(010)-oriented Pt$_{6}$Cu$_{5}$Al surface (Cmmm, No. 65), 11.7 Å thick film by DFT (PBEsol) -> calculated E$_{g}$ 0.00 eV